First-principles data

a-SiO2 with a surface OH coverage of 4.1 per nm², reaction [C2H3O2]* + Hf(NMe2)4 → NMe2* + [C2H3O2]Hf(NMe2)3 (Hf(NMe2)4 = tetrakis(dimethylamido)hafnium) at a full inhibitor layer of acetic acid (bound by AcOH + OH* → C2H3O2* + H2O; 3.4 per nm²), 1.45 nm² slab cell, gas phase at 10 Pa
functional: transition-state theory on HSE06-D3(BJ)//r2SCAN+rVV10
remark: not checked against measurements; from a constrained structure, not a true saddle; one patch of a glass that a learned potential made; the slab has a lower form; with estimated vibrations
log10 of the net rate per site in s⁻¹, ignoring competing reactions (150 °C): 2.4
log10 of the net rate per site in s⁻¹, ignoring competing reactions (250 °C): 0.9
log10 of the net rate per site in s⁻¹, ignoring competing reactions (350 °C): -0.1

dissociation step AlH2(N(CH3)3)(ad) → AlH2(ad) + N(CH3)3(ad) on the Ir(111) slab
functional: harmonic transition-state theory on optB88-vdW//rev-vdW-DF2
remark: the same calculation in rev-vdW-DF2 missed its lab check on barriers
log10 of the forward rate constant in s⁻¹ (200 °C): -1.3
log10 of the forward rate constant in s⁻¹ (300 °C): 1.3
log10 of the forward rate constant in s⁻¹ (400 °C): 3.1

monoclinic ZrO2(-111), hydroxylated (4.5 bridging OH per nm²), reaction Ru(tmm)(CO)3 → Ru(tmm)(CO)2* + CO (Ru(tmm)(CO)3 = tricarbonyl(trimethylenemethane)ruthenium) at a full inhibitor layer of 3-hexyne (bound by hexyne + H* → C6H11*; 3.0 per nm²), less one molecule per cell,, A = 1.33 nm² per cell
functional: HSE06-D3(BJ)//r2SCAN+rVV10
remark: not checked against measurements; an unconfirmed saddle; the reference layer relaxed to a lower form
transition-state energy (relative to the separated reactants): 1.47 eV
activation barrier (from the adsorbed state): 2.05 eV
shift of the transition-state energy by the inhibitor (inhibited less uninhibited surface, each at its best site): 0.76 eV

gas-phase ion-pair formation e⁻ + LaH(NHMe)2 → La(NHMe)2⁺ (rearranged) + H⁻ + e⁻
functional: ωB97M-V//ωB97X-D3(BJ)
remark: not checked against measurements
thermochemical threshold energy at 0 K: 6.82 eV

ZnTe (zinc telluride) (space group F-43m), (111) ISF, 3% compressive strain normal to the plane, including the work done against the constant normal stress
functional: LDA on r2SCAN geometries
remark: not checked against measurements
fault energy: 35.2 mJ/m²

wurtzite gallium nitride, migration of the cobalt interstitial, path: the lowest for long-range travel within one plane, charge +2
functional: GGA-PBEsol
remark: the supercell may bias an open shell's anisotropy; not checked against measurements
slope of the migration barrier with tensile biaxial strain in the (001) plane: 7 meV/%
slope of the migration barrier with tensile strain under uniaxial stress along [100] (minimum over orientations): -16 meV/%
slope of the migration barrier with tensile strain under uniaxial stress along [100] (maximum over orientations): 38 meV/%

amorphous 3:1:2 indium-gallium-zinc oxide, O atom (neighbours In at 2.09 Å (which has 5 O), In at 2.16 Å (6 O), In at 2.19 Å (6 O); 3.59 Å from the defect) at an O vacancy (charge +2; the missing O was bonded to 2 In and 1 Ga; nearest metals Ga at 2.4 Å, In at 2.6 Å, Ga at 3.2 Å, In at 3.3 Å and Zn at 3.4 Å)
functional: r2SCAN with a full core hole
remark: such values missed their lab check; a learned potential made the glass
shift of the onset of the O K-edge absorption (relative to the same atom without the defect): 0.26 eV
shift of the centroid of the O K-edge absorption (relative to the same atom without the defect): 0.02 eV

a-InGaZnO4 cooled at a rate of 3 × 10¹² K/s, O atom (neighbours Ga at 1.91 Å (which has 5 O), Zn at 1.94 Å (3 O), In at 2.12 Å (5 O); 2.93 Å from the defect) at an O vacancy (charge +1; the missing O was bonded to 1 In, 1 Ga and 2 Zn; nearest metals Ga at 1.6 Å, In at 2.1 Å, Zn at 2.5 Å, Zn at 2.5 Å and Zn at 3.7 Å)
functional: r²SCAN
remark: not checked against measurements; a learned potential made the glass; this form is never the stable one in HSE06
isotropic ¹⁷O hyperfine coupling: -42.9 MHz
principal ¹⁷O hyperfine value (smallest in size): -29.6 MHz
principal ¹⁷O hyperfine value (middle in size): -30.0 MHz
principal ¹⁷O hyperfine value (largest in size): -69.1 MHz